Simulation summary

crystal & space group & method & remark & mixing energy relative to TaI3Br and NbI3Br in the C2/m structure [meV atom⁻¹] \\
\hline
TaNbI6Br2 & C2 & DFT (LDA) & doubtful: it includes the strain energy of another functional's geometry & -1.675 \\